Simulation summary

At the PET-MAD-S 1.6+D3(BJ) (machine-learned potential) level, Hf2ZrSiSe8 (Amm2, no. 38) shows a volume of 25.4 Å^3/atom.